monoclinic WLaSr₃N₅ (P2₁/m)
functional: DFT (r2SCAN)
volume: 17.8 Å³ per atom

LiYZrON2 (Imm2)
functional: r²SCAN+rVV10
formation energy: -2.24 eV per atom

orthorhombic BiCrVTi₅ (Amm2)
functional: DFT (r2SCAN)
density: 6.54 g/cm³
energy above competing phases: 70 meV/atom
cohesive energy: 4.26 eV/atom
states at Fermi level: 0.66 per eV per atom

monoclinic MnCoBO₅ (P2₁/c)
functional: DFT (r2SCAN)
formation energy: -1.94 eV per atom